Simulation summary

Q: What does r2SCAN+D3(BJ) give for Cu2SnGeO6 (Pmm2) (remark: doubtful: the cell and its end members may not have kept one structure)?
A: The energy of mixing from CuGeO3 and CuSnO3 in the Pmma structure is 86.88 meV/atom.